crystal & space group & case & method & remark & result \\
\hline
TiAl12 & R-3 & - & r2SCAN & - & mass density 2.97 g/cc; formation energy ΔEcp relative to the most competing phases 49 meV/atom; cohesive energy 3.76 eV atom⁻¹; density of states at the Fermi level 0.48 per eV per atom \\
NdNiB & P4/nmm & - & r2SCAN & 4f moments left out & net spin moment 0.00 μB per atom \\
Sr2CuGaO3S & P4/nmm & neutral Cu vacancy, Cu-rich & r2SCAN & - & defect formation enthalpy ΔHf 0.13 eV \\
InAl2N3(100) surface & Cmc2_1 & - & r2SCAN & - & γ_surf 2.03 J/m^2 \\
CuAsF6 & R-3 & spin polarisation off & r2SCAN & - & V/N 12.9 Å³/atom \\
AuInTe2 & P-4m2 & - & r2SCAN & - & net spin moment 0.00 μB per atom \\
BaSrSc2Zn6 & R3m & - & r²SCAN+rVV10 & - & V/N 24.0 Å³/atom \\
K4Zn2OS3 & Cm & - & HSE06 & - & computed electronic band gap 3.52 eV \\
CoRhGe2 & P2_1/m & - & r2SCAN & - & net spin moment 0.00 μB per atom \\
K23Tl(CN2)12 & Cm & - & HSE06 & - & computed SOC-corrected band gap 3.80 eV \\
Cd4Te3Se & P-43m & - & HSE06 & - & computed smallest valence-to-conduction band separation at the same k-point 1.44 eV \\
Sc3Hf3C5 & C2/m & - & r2SCAN & the magnetic order is undecided & net spin moment 0.08 μB per atom \\